DFT results

AuSb in R-3m, Sn substituting for Sb, 1 in 14; DFT (r2SCAN); substitution energy: -0.2 eV
Nb3Au2 in I4/mmm, #139, Cr atom occupying an Au lattice site, sublattice concentration 1/10; PET-OMat-S (machine-learned potential); substitution energy: 1.2 eV
ordered AgGaS1.5Te0.5 in C2, #5, Br atom occupying a S lattice site (site 1 of 2), sublattice concentration 1/12; rVV10 (remark: doubtful: it includes the strain energy of another functional's geometry); substitution energy: 0.8 eV
MgZn6Se5Te2 in R3m, #160, Au atom occupying a Zn lattice site (site 2 of 6), sublattice concentration 1/18; hybrid DFT (HSE06) (remark: doubtful: it includes the strain energy of another functional's geometry); substitution energy: 1.6 eV